| crystal | symmetry | case | lab value | functional | remark | result |
|---|---|---|---|---|---|---|
| MoWCo3Pt4 | Cm | - | - | DFT (r2SCAN) | - | mean density of states in a window of roughly ±0.4 eV centred on EF 0.646 states/eV per atom; spin polarisation near the Fermi level -45.00 %; largest on-site spin moment 1.811 Bohr magnetons |
| MoSi2-type Au2Al | - | point defect Pd_Al, 1 in 9 | - | DFT (r2SCAN) | - | substitution energy 0.63 eV |
| Pd4Au3Sn | I4/mmm | - | - | PET-OMAD-S (machine-learned potential) | - | average volume per atom 16.0 Å³/atom |
| Ga8Te4Se3S | P1 | point defect V_Te (q = 0) (site 1 of 4), 32-atom cell, from the pure elements | - | r²SCAN+D3(BJ) | - | formation energy 2.46 eV |
| (101) AuAg2S2 surface | I4/mmm | 3.6 Å film | - | DFT (r2SCAN) | - | nearest-neighbor distance averaged over all atoms 2.315 Å; film thickness measured between the outermost atomic centers 2.542 Å; shortest nearest-neighbor distance 2.276 Å |
| La3Y5ScGa6 | F222 | - | - | PET-MAD-S 1.6 (machine-learned potential) | - | transverse acoustic velocity vT in polycrystalline form 1.744 km/s; elastic Debye temperature θD 195.2 K |
| (11-20) Ti2NbMoC4 surface | R-3m | 7.7 Å film | - | DFT (r2SCAN) | - | E_surf 3.30 J m-2 |
| TiNb2Ni3Cu3Al3 | Imm2 | - | - | MACE-MPA-0 (machine-learned potential) | - | bulk modulus 166 GPa |
| HfSnPtS6 | - | Sb substituting for Pt in a sheet, 1 in 4 | - | DFT (PBEsol) | doubtful | total spin magnetic moment of the cell 0.500 Bohr magnetons; largest on-site spin moment 0.070 Bohr magnetons |
| In4Sn5 | I4/mmm | - | - | DFT (PBEsol) | doubtful | mean density of states in a window of roughly ±0.4 eV centred on EF 0.458 states/eV per atom |
| Ca2Zn7Al | P-4m2 | point defect V_Zn (q = 0) (site 3 of 5), 30-atom cell | - | DFT (PBEsol) | - | mean density of states in a window of roughly ±0.4 eV centred on EF 0.481 states/eV per atom |
| α-CuGaO2 | - | - | a = 2.98, c = 17.1 Å (delafossite) | hybrid DFT (HSE06) | - | a-axis lattice constant 2.984 Å; cell length c 17.17 Å |
| Al | - | slab model of the (001) surface, about 12 Å thick | - | DFT (r2SCAN) | - | work function φ 4.32 eV |
| SrSnS3 | R-3 | - | - | DFT (PBEsol) | - | elastic stiffness constant C13 34.89 GPa; elastic stiffness constant C33 69.08 GPa; elastic stiffness constant C44 19.33 GPa; Poisson's ratio νH in the Hill approximation 0.352; longitudinal sound velocity vl (polycrystalline) 4.473 km/s; transverse acoustic velocity vT in polycrystalline form 2.139 km/s |
| Mg3YCu3 | P63/m | (0001) surface, 6.5 Å film | - | DFT (PBEsol) | doubtful | mean density of states in a window of roughly ±0.2 eV centred on EF 0.475 states/eV per atom |
| La2Rh3PdSn2 | P3m1 | point defect Al_Sn (next to 3 Pd and 3 Rh), 1 in 8 | - | DFT (r2SCAN) | - | mean density of states in a window of roughly ±0.4 eV centred on EF 0.558 states/eV per atom |
| Fr2ScTlBr6 | Fm-3m | point defect Tl_i (q = 0), 30-atom cell | - | DFT (r2SCAN) | - | total spin magnetic moment of the cell 1 Bohr magnetons; largest on-site spin moment 0.260 Bohr magnetons |
| Ti2Ni2Cu2InAl | P-4m2 | - | - | DFT (PBEsol) | - | mean density of states in a window of roughly ±0.4 eV centred on EF 0.518 states/eV per atom |
| (100) W5Cr surface | C2/m | 9.3 Å film | - | DFT (PBEsol) | - | E_surf 4.02 J m-2 |
| Hf2TaNbC4 | I4/mmm | neutral N interstitial, 32-atom cell, from the pure elements | - | hybrid DFT (HSE06) | doubtful: it includes the strain energy of another functional's geometry | formation energy 3.70 eV |
| Ba2MgH6 | Fm-3m | - | - | hybrid DFT (HSE06) | - | a-axis lattice constant 8.072 Å; ρ 3.852 g/cc; nearest-neighbor distance averaged over all atoms 2.131 Å; shortest nearest-neighbor distance 1.924 Å |
| (010) LaMoO4 surface | C2/c | 5.7 Å film | - | PET-OMat-S (machine-learned potential) | - | E_surf 0.78 J m-2 |
| TiCu9In2 | R-3m | - | - | r²SCAN+rVV10 | - | mean density of states in a window of roughly ±0.4 eV centred on EF 0.482 states/eV per atom |
| NiAs-type ScTe | P63/mmc | - | - | DFT (PBEsol) | - | enthalpy of formation -1.23 eV per atom |
| Ca2IrRhGa | C2 | - | - | DFT (r2SCAN) | - | average volume per atom 20.3 Å³/atom |
| (001) wolframite-type FeWO4 surface | - | 7.4 Å film | - | r²SCAN+rVV10 | doubtful: it includes the strain energy of another functional's geometry | E_surf 1.34 J m-2 |
| SnGe2Si5 | I-42m | point defect Al_Si (next to 4 Si), 1 in 25 | - | hybrid DFT (HSE06) | doubtful: it includes the strain energy of another functional's geometry | substitution energy 1.02 eV |
| Pd7SnP2 | Fmmm | - | - | optPBE-vdW | - | mean density of states in a window of roughly ±0.4 eV centred on EF 0.462 states/eV per atom |
| (010) La6C2N surface | C2/m | 7.3 Å film | - | DFT (PBEsol) | - | nearest-neighbor distance averaged over all atoms 2.374 Å; film thickness measured between the outermost atomic centers 5.749 Å; shortest nearest-neighbor distance 2.224 Å |
| MgCu2O4 | Imma | point defect N_O (next to 2 Cu and 2 Mg), 12.5% N | - | PBEsol+DMFT | - | max. long-lived d moment (PM state) 0.535 Bohr magnetons; largest instantaneous d-electron local moment 0.995 Bohr magnetons |
| MgMnIn4Se8 | R3m | - | - | hybrid DFT (HSE06) | - | net magnetic moment μ 0.36 μB/atom |
| (11-20) Hf2ZrTiN4 surface | P3m1 | 6.2 Å film | - | DFT (r2SCAN) | - | work function φ 3.88 eV |